Relaxed structures from a DFT study of interstitial F at the Sb core of the 30° Shockley partial in GaSb (F-43m)

They can include metastable forms and reference structures, such as a clean host or a free molecule. Learned potentials proposed many of the starting structures, and made any amorphous part.

The defect in the dipole's cell (FGa288Sb288, charge -1), relaxed in r2SCAN:
577
Lattice="23.1983 -21.2788 1.0439 21.9976 21.2788 -0.9209 0 0 17.3492" pbc="T T T"
Sb 13.515 10.177 -0.387
Ga 31.075 11.068 -0.316
Sb 18.605 6.636 -0.198
Sb 26.129 6.623 -0.165
Ga 21.114 7.51 -0.164
Ga 28.624 7.505 -0.224
Sb 21.085 10.164 -0.178
Sb 28.592 10.155 -0.229
Ga 23.59 11.044 -0.173
Ga 16.04 11.052 -0.249
Sb 16.069 13.717 -0.22
Ga 26.089 14.585 -0.169
Sb 23.706 3.084 -0.078
Ga 18.668 3.982 -0.125
Ga 26.199 3.971 -0.107
Sb 23.59 13.697 -0.136
Ga 18.592 14.595 -0.146
Sb 26.116 17.232 -0.095
Sb 18.658 17.253 -0.058
Ga 16.462 0.449 0.047
Ga 21.182 18.152 -0.031
Sb 14.022 -0.478 0.129
Ga 23.825 0.431 0.052
Ga 14.029 -3.14 0.297
Ga 29.063 -3.096 0.264
Sb 31.69 -7.503 0.434
Sb 34.225 -3.876 0.432
Ga 11.607 -6.823 0.492
Ga 34.208 -6.562 0.535
Sb 11.621 -4.212 0.498
Sb 9.076 -7.582 0.638
Ga 6.574 -3.067 0.718
Ga 36.772 -3.036 0.927
Ga 4.326 0.401 1.013
Sb 6.774 -0.467 1.131
Sb 44.592 -0.46 1.175
Ga 42.12 0.445 1.242
Sb 4.577 3.07 1.311
Sb 36.933 -0.39 1.405
Ga 7.123 3.945 1.385
Sb 7.19 6.621 1.498
Ga 37.318 4.056 1.621
Sb 37.356 6.694 1.656
Ga 9.72 7.5 1.696
Sb 34.832 3.22 1.824
Ga 32.361 7.566 1.796
Sb 32.341 10.204 1.824
Ga 12.256 11.1 1.753
Sb 10.378 -0.686 1.929
Sb 12.352 3.032 1.85
Sb 14.812 6.634 1.865
Sb 29.887 6.635 1.935
Sb 17.312 10.176 1.934
Ga 27.341 11.039 1.948
Ga 14.854 3.969 1.953
Ga 29.947 3.98 2.003
Sb 22.373 6.624 2.015
Ga 17.328 7.516 1.955
Ga 24.874 7.504 2.005
Sb 24.842 10.157 1.992
Ga 19.827 11.053 1.988
Sb 19.841 13.712 2.026
Sb 27.334 13.688 1.979
Ga 22.352 14.597 2.043
Sb 32.518 -0.436 2.13
Sb 19.938 3.091 2.068
Sb 27.462 3.088 2.065
Ga 22.44 3.971 2.078
Sb 22.406 17.253 2.131
Ga 24.914 18.156 2.102
Sb 25.129 -0.455 2.21
Ga 12.731 0.409 2.245
Ga 20.089 0.441 2.24
Ga 27.621 0.434 2.167
Ga 22.773 -17.271 2.349
Sb 17.602 -0.447 2.285
Sb 20.267 -18.168 2.381
Sb 22.837 -14.614 2.43
Ga 25.349 -13.73 2.443
Ga 22.829 -6.642 2.44
Sb 22.767 -3.988 2.37
Ga 17.746 -3.1 2.392
Ga 25.269 -3.107 2.375
Ga 17.85 -13.708 2.494
Sb 17.853 -11.059 2.519
Sb 25.37 -11.071 2.474
Ga 20.352 -10.177 2.473
Ga 27.886 -10.19 2.524
Sb 20.328 -7.524 2.455
Sb 27.877 -7.53 2.495
Ga 15.309 -6.656 2.532
Sb 15.265 -4.003 2.477
Sb 30.351 -3.979 2.477
Ga 32.86 -3.053 2.529
Ga 30.391 -6.639 2.576
Ga 10.313 -3.26 2.596
Sb 32.941 -11.097 2.687
Ga 12.848 -10.214 2.658
Sb 12.829 -7.573 2.689
Sb 35.476 -7.499 2.739
Ga 34.808 0.706 2.658
Ga 7.826 -6.7 2.824
Sb 7.811 -4.064 2.835
Ga 38.01 -6.652 2.981
Sb 38.065 -3.991 3.068
Ga 40.615 -3.126 3.164
Sb 3.057 -0.454 3.179
Ga 0.587 0.45 3.274
Sb 40.889 -0.471 3.397
Ga 38.423 0.394 3.501
Sb 8.477 3.183 3.587
Ga 8.76 0.564 3.67
Sb 38.541 3.086 3.731
Ga 36.112 7.561 3.844
Ga 11.031 3.946 3.945
Sb 11.026 6.621 3.898
Ga 33.626 4.171 3.984
Sb 33.59 6.778 3.977
Ga 13.536 7.53 4.008
Sb 13.529 10.202 3.952
Ga 31.094 11.06 4.018
Sb 18.597 6.63 4.142
Ga 28.635 7.519 4.11
Sb 28.599 10.169 4.106
Ga 16.049 11.074 4.091
Sb 16.065 13.738 4.122
Sb 16.145 3.09 4.166
Sb 31.209 3.092 4.156
Ga 18.658 3.973 4.216
Ga 26.202 3.97 4.228
Sb 26.141 6.625 4.169
Ga 21.108 7.509 4.175
Sb 21.087 10.166 4.159
Ga 23.594 11.051 4.164
Sb 23.605 13.708 4.199
Ga 18.589 14.603 4.199
Ga 26.11 14.598 4.165
Sb 26.163 17.256 4.238
Ga 31.275 0.41 4.309
Sb 23.711 3.087 4.256
Sb 18.642 17.259 4.294
Ga 21.163 18.154 4.312
Sb 21.39 -0.45 4.395
Sb 28.805 -0.455 4.391
Ga 16.278 0.441 4.426
Ga 23.875 0.435 4.371
Sb 24.008 -18.165 4.511
Ga 26.535 -17.272 4.517
Ga 21.505 -3.103 4.528
Sb 13.781 -0.471 4.535
Ga 19.025 -17.273 4.569
Sb 19.086 -14.615 4.643
Sb 26.601 -14.612 4.613
Ga 21.587 -13.727 4.607
Sb 21.6 -11.069 4.639
Ga 24.107 -10.186 4.639
Sb 24.088 -7.53 4.619
Ga 26.598 -6.652 4.648
Ga 19.073 -6.643 4.624
Sb 19.014 -3.99 4.558
Sb 26.541 -3.996 4.567
Ga 13.998 -3.117 4.639
Ga 29.047 -3.1 4.608
Ga 29.126 -13.731 4.688
Sb 29.159 -11.065 4.707
Ga 16.605 -10.179 4.698
Sb 16.58 -7.531 4.686
Sb 14.119 -11.084 4.791
Ga 31.684 -10.179 4.829
Sb 31.697 -7.501 4.77
Ga 11.542 -6.634 4.842
Sb 11.506 -3.964 4.848
Sb 34.245 -3.878 4.767
Ga 34.218 -6.564 4.869
F 10.154 0.369 4.907
Sb 9.071 -7.572 4.973
Ga 6.68 -3.144 5.078
Ga 36.816 -3.079 5.243
Sb 6.874 -0.474 5.243
Ga 34.898 0.701 5.171
Ga 4.394 0.469 5.308
Sb 44.517 -0.456 5.547
Ga 42.039 0.447 5.63
Sb 4.61 3.122 5.632
Sb 37.181 -0.461 5.687
Ga 7.152 4.015 5.74
Sb 7.192 6.672 5.829
Ga 37.346 4.061 5.916
Sb 37.366 6.698 5.989
Ga 9.731 7.51 6.029
Sb 34.875 3.198 6.072
Ga 12.258 11.106 6.093
Sb 12.322 3.042 6.192
Sb 14.804 6.625 6.208
Ga 32.354 7.576 6.18
Sb 32.34 10.211 6.182
Ga 14.84 3.956 6.302
Ga 29.937 3.985 6.302
Sb 22.376 6.625 6.349
Sb 29.881 6.639 6.274
Ga 17.322 7.511 6.296
Ga 24.878 7.504 6.336
Sb 17.311 10.172 6.268
Sb 24.842 10.157 6.328
Ga 19.828 11.05 6.325
Ga 27.341 11.036 6.287
Sb 27.328 13.686 6.323
Sb 32.746 -0.377 6.41
Sb 19.945 3.092 6.402
Sb 27.455 3.088 6.405
Ga 22.445 3.971 6.413
Sb 19.847 13.708 6.359
Ga 22.358 14.598 6.375
Ga 24.926 18.16 6.425
Ga 20.118 0.441 6.537
Ga 27.571 0.434 6.549
Sb 22.416 17.255 6.456
Sb 17.639 -0.453 6.557
Sb 25.094 -0.458 6.576
Sb 20.252 -18.166 6.724
Ga 22.762 -17.268 6.689
Sb 22.764 -3.99 6.712
Ga 17.748 -3.106 6.715
Ga 25.264 -3.11 6.715
Ga 12.518 0.431 6.727
Sb 22.832 -14.611 6.77
Ga 17.858 -13.705 6.825
Ga 25.345 -13.723 6.782
Sb 25.372 -11.063 6.811
Ga 20.354 -10.176 6.813
Sb 20.325 -7.523 6.798
Sb 27.887 -7.518 6.831
Ga 22.826 -6.644 6.782
Sb 15.267 -4.009 6.795
Sb 30.374 -3.957 6.808
Sb 17.855 -11.056 6.858
Ga 27.889 -10.181 6.863
Sb 12.835 -7.578 6.95
Ga 15.318 -6.661 6.857
Ga 30.405 -6.622 6.91
Ga 32.889 -3.014 6.85
Sb 32.946 -11.09 7.027
Ga 12.849 -10.218 6.957
Sb 35.473 -7.494 7.083
Ga 10.303 -3.229 7.132
Ga 7.821 -6.716 7.166
Sb 7.818 -4.077 7.247
Ga 38.003 -6.645 7.333
Sb 38.045 -3.982 7.437
Ga 40.59 -3.113 7.516
Sb 3.111 -0.447 7.468
Ga 7.881 0.452 7.535
Ga 0.635 0.454 7.562
Sb 10.26 -0.638 7.747
Sb 40.767 -0.45 7.792
Ga 38.281 0.484 7.939
Sb 8.388 3.068 7.912
Sb 38.513 3.143 8.083
Sb 10.983 6.579 8.241
Ga 36.111 7.566 8.178
Ga 10.971 3.888 8.281
Ga 33.642 4.008 8.295
Sb 33.627 6.664 8.301
Ga 13.507 7.501 8.345
Sb 13.516 10.181 8.288
Sb 28.593 10.155 8.444
Ga 16.042 11.054 8.426
Ga 31.076 11.068 8.357
Sb 16.169 3.086 8.499
Sb 31.175 3.12 8.482
Sb 18.606 6.637 8.478
Sb 26.129 6.623 8.509
Ga 21.115 7.512 8.512
Ga 28.624 7.504 8.45
Sb 21.087 10.167 8.497
Ga 23.594 11.048 8.502
Sb 16.07 13.719 8.455
Sb 23.594 13.703 8.539
Ga 18.594 14.597 8.529
Ga 26.094 14.59 8.506
Ga 31.403 0.477 8.553
Sb 23.707 3.083 8.596
Ga 18.669 3.982 8.55
Ga 26.2 3.971 8.568
Sb 26.119 17.244 8.584
Sb 18.659 17.255 8.616
Ga 21.183 18.153 8.643
Sb 21.337 -0.452 8.745
Sb 28.911 -0.447 8.687
Ga 16.446 0.444 8.73
Ga 23.826 0.43 8.725
Sb 24.017 -18.162 8.839
Sb 14 -0.475 8.794
Ga 19.022 -17.269 8.914
Ga 26.541 -17.265 8.852
Sb 26.605 -14.606 8.947
Ga 21.585 -13.725 8.948
Sb 18.999 -3.988 8.897
Sb 26.553 -3.987 8.902
Ga 21.492 -3.104 8.866
Ga 29.063 -3.096 8.939
Sb 19.082 -14.611 8.983
Ga 29.127 -13.722 9.032
Sb 21.604 -11.068 8.976
Sb 29.157 -11.058 9.049
Ga 16.594 -10.184 9.036
Ga 24.111 -10.184 8.978
Sb 16.565 -7.533 9.026
Sb 24.096 -7.526 8.955
Ga 19.06 -6.642 8.964
Ga 26.607 -6.645 8.984
Ga 14.032 -3.133 8.973
Sb 14.096 -11.064 9.127
Sb 31.691 -7.498 9.111
Sb 34.226 -3.874 9.108
Ga 31.682 -10.175 9.167
Ga 11.609 -6.817 9.168
Ga 34.21 -6.56 9.211
Sb 11.622 -4.204 9.171
Sb 9.079 -7.58 9.309
Ga 6.609 -3.132 9.443
Ga 36.773 -3.034 9.602
Sb 6.639 -0.46 9.663
Ga 4.207 0.475 9.722
Sb 44.594 -0.459 9.852
Ga 42.12 0.445 9.918
Sb 4.569 3.118 9.985
Sb 36.934 -0.389 10.078
Ga 7.128 3.981 10.067
Sb 7.18 6.646 10.168
Ga 37.319 4.056 10.294
Sb 37.356 6.694 10.329
Ga 9.717 7.499 10.372
Ga 12.255 11.098 10.429
Sb 12.355 3.035 10.511
Sb 34.833 3.221 10.498
Sb 14.809 6.632 10.539
Ga 32.362 7.564 10.469
Sb 32.343 10.201 10.495
Ga 14.86 3.97 10.624
Sb 29.888 6.634 10.609
Ga 17.326 7.515 10.631
Sb 17.31 10.175 10.609
Ga 27.342 11.037 10.622
Sb 10.353 -0.681 10.673
Sb 19.941 3.09 10.742
Sb 27.462 3.087 10.739
Ga 29.947 3.979 10.678
Sb 22.374 6.624 10.689
Ga 24.875 7.504 10.679
Sb 24.843 10.157 10.667
Ga 19.826 11.052 10.663
Sb 19.839 13.711 10.701
Sb 27.332 13.686 10.654
Ga 22.351 14.595 10.719
Sb 32.517 -0.435 10.805
Ga 27.622 0.434 10.841
Ga 22.442 3.97 10.752
Sb 22.4 17.252 10.806
Ga 24.908 18.149 10.783
Sb 25.131 -0.456 10.884
Ga 12.727 0.42 10.924
Ga 20.092 0.441 10.914
Ga 22.772 -17.269 11.024
Sb 22.768 -3.989 11.043
Ga 25.27 -3.108 11.049
Sb 17.606 -0.45 10.957
Sb 20.266 -18.167 11.056
Sb 22.836 -14.613 11.106
Ga 25.348 -13.728 11.121
Ga 20.353 -10.178 11.147
Sb 20.328 -7.525 11.129
Ga 22.83 -6.643 11.115
Sb 15.268 -4.006 11.149
Ga 17.749 -3.104 11.067
Ga 17.851 -13.709 11.168
Sb 17.854 -11.059 11.193
Sb 25.37 -11.069 11.151
Ga 27.883 -10.184 11.206
Sb 27.875 -7.525 11.173
Ga 15.313 -6.659 11.205
Sb 30.351 -3.978 11.153
Ga 32.86 -3.052 11.204
Ga 12.85 -10.218 11.33
Ga 30.391 -6.638 11.253
Ga 10.337 -3.264 11.286
Ga 34.808 0.707 11.332
Sb 32.941 -11.098 11.364
Sb 12.834 -7.578 11.359
Sb 35.475 -7.5 11.414
Ga 7.828 -6.717 11.498
Sb 7.842 -4.078 11.553
Ga 38.009 -6.653 11.656
Sb 38.063 -3.991 11.743
Ga 8.115 0.437 11.71
Ga 40.612 -3.127 11.838
Sb 3.037 -0.461 11.89
Ga 0.568 0.451 11.962
Sb 40.887 -0.472 12.072
Ga 38.422 0.394 12.175
Sb 8.431 3.059 12.225
Sb 38.541 3.086 12.406
Ga 36.113 7.56 12.518
Ga 10.998 3.877 12.606
Sb 10.994 6.57 12.572
Sb 13.515 10.178 12.626
Ga 33.626 4.172 12.658
Sb 33.59 6.778 12.652
Ga 13.512 7.498 12.681
Ga 31.096 11.051 12.691
Sb 16.148 3.087 12.837
Sb 31.209 3.092 12.83
Sb 18.596 6.628 12.816
Sb 26.141 6.624 12.844
Ga 21.108 7.507 12.85
Ga 28.635 7.517 12.784
Sb 21.086 10.164 12.833
Sb 28.599 10.166 12.78
Ga 23.593 11.048 12.839
Ga 16.037 11.06 12.765
Sb 16.057 13.727 12.797
Ga 26.108 14.592 12.842
Sb 23.713 3.086 12.93
Ga 18.661 3.971 12.89
Ga 26.203 3.969 12.903
Sb 23.603 13.705 12.874
Ga 18.582 14.596 12.873
Sb 26.156 17.248 12.917
Ga 23.879 0.435 13.045
Ga 31.275 0.411 12.984
Sb 18.635 17.254 12.967
Ga 21.154 18.15 12.988
Sb 21.394 -0.451 13.067
Sb 28.804 -0.455 13.066
Ga 16.29 0.441 13.097
Sb 24 -18.164 13.188
Ga 19.025 -17.273 13.245
Ga 26.526 -17.27 13.209
Sb 19.016 -3.992 13.233
Sb 26.541 -3.996 13.243
Ga 21.507 -3.104 13.202
Sb 13.792 -0.478 13.205
Sb 19.086 -14.615 13.318
Sb 26.597 -14.611 13.295
Ga 21.587 -13.727 13.284
Sb 21.6 -11.069 13.315
Ga 24.107 -10.187 13.317
Sb 24.088 -7.53 13.295
Ga 26.597 -6.651 13.326
Ga 19.075 -6.645 13.299
Ga 14.005 -3.127 13.315
Ga 29.047 -3.099 13.283
Ga 29.123 -13.733 13.372
Sb 29.157 -11.066 13.386
Ga 16.606 -10.181 13.372
Sb 16.582 -7.533 13.36
Sb 31.696 -7.503 13.447
Sb 34.245 -3.879 13.442
Sb 14.12 -11.086 13.465
Ga 31.682 -10.181 13.506
Ga 11.548 -6.654 13.516
Ga 34.217 -6.566 13.544
Sb 11.52 -3.988 13.53
Sb 9.075 -7.583 13.647
Ga 6.67 -3.151 13.771
Ga 34.897 0.701 13.845
Ga 36.815 -3.08 13.918
Sb 6.911 -0.489 13.912
Ga 4.413 0.433 14.008
Sb 44.505 -0.461 14.23
Ga 42.03 0.447 14.307
Sb 4.598 3.095 14.312
Sb 37.18 -0.461 14.361
Ga 7.144 3.96 14.398
Sb 7.193 6.63 14.494
Ga 37.345 4.061 14.591
Sb 34.875 3.199 14.747
Sb 37.364 6.699 14.664
Ga 9.723 7.491 14.705
Ga 12.253 11.097 14.767
Sb 12.318 3.023 14.87
Sb 14.796 6.617 14.882
Sb 29.881 6.639 14.948
Ga 32.354 7.575 14.855
Sb 17.306 10.167 14.942
Sb 32.34 10.209 14.858
Ga 14.841 3.949 14.971
Ga 29.937 3.985 14.977
Sb 22.376 6.624 15.023
Ga 17.317 7.505 14.969
Ga 24.877 7.502 15.011
Sb 24.841 10.154 15.003
Ga 19.823 11.045 14.999
Ga 27.34 11.033 14.961
Sb 19.843 13.702 15.033
Sb 27.326 13.68 14.999
Sb 32.746 -0.377 15.085
Sb 19.946 3.091 15.077
Sb 27.455 3.088 15.08
Ga 22.445 3.97 15.088
Ga 22.353 14.592 15.051
Sb 22.407 17.248 15.129
Ga 24.914 18.15 15.104
Sb 17.648 -0.455 15.226
Ga 20.125 0.441 15.209
Ga 27.571 0.435 15.225
Sb 25.093 -0.457 15.252
Sb 20.25 -18.167 15.4
Ga 22.761 -17.27 15.371
Sb 22.831 -14.613 15.447
Sb 22.764 -3.99 15.388
Ga 17.753 -3.108 15.391
Ga 25.264 -3.108 15.391
Ga 12.559 0.41 15.419
Ga 17.857 -13.705 15.5
Ga 25.345 -13.726 15.465
Sb 17.855 -11.056 15.534
Sb 25.371 -11.066 15.489
Ga 20.353 -10.176 15.488
Ga 27.889 -10.185 15.543
Sb 20.325 -7.523 15.474
Sb 27.887 -7.522 15.508
Ga 15.32 -6.664 15.531
Ga 22.826 -6.644 15.457
Sb 15.273 -4.012 15.472
Sb 30.374 -3.957 15.483
Ga 32.889 -3.014 15.525
Ga 12.85 -10.224 15.633
Sb 12.839 -7.586 15.627
Ga 30.404 -6.623 15.585
Sb 32.942 -11.105 15.7
Sb 35.47 -7.501 15.756
Ga 7.821 -6.728 15.838
Ga 10.298 -3.257 15.803
Sb 7.812 -4.097 15.927
Ga 38 -6.65 16.007
Sb 38.043 -3.986 16.112
Ga 40.587 -3.116 16.191
Sb 3.109 -0.463 16.154
Ga 0.64 0.448 16.236
Ga 7.845 0.419 16.258
Sb 10.26 -0.656 16.37
Sb 40.762 -0.452 16.469
Ga 38.278 0.484 16.615
Sb 8.393 3.041 16.58
Sb 38.512 3.143 16.758
Sb 10.983 6.568 16.916
Ga 36.11 7.566 16.854
Ga 10.97 3.876 16.965
Ga 33.642 4.009 16.97
Sb 33.626 6.665 16.977
Ga 13.505 7.497 17.021
Ga 31.403 0.478 17.228
Sb 16.166 3.088 17.174
Sb 31.175 3.121 17.157
Sb 21.337 -0.451 17.421
Sb 28.91 -0.446 17.363
Sb 24.018 -18.168 17.516
Ga 26.547 -17.284 17.541
Ga 21.492 -3.103 17.542
Ga 19.021 -17.269 17.591
Sb 26.608 -14.622 17.624
Ga 21.584 -13.725 17.624
Sb 24.096 -7.526 17.631
Ga 19.059 -6.642 17.64
Sb 18.999 -3.988 17.575
Sb 26.552 -3.987 17.577
Sb 19.08 -14.611 17.659
Ga 29.136 -13.751 17.706
Sb 21.604 -11.067 17.652
Sb 29.161 -11.079 17.722
Ga 16.593 -10.184 17.712
Ga 24.11 -10.183 17.653
Sb 16.564 -7.532 17.703
Ga 26.606 -6.644 17.659
Sb 14.095 -11.064 17.805
Ga 31.681 -10.182 17.839
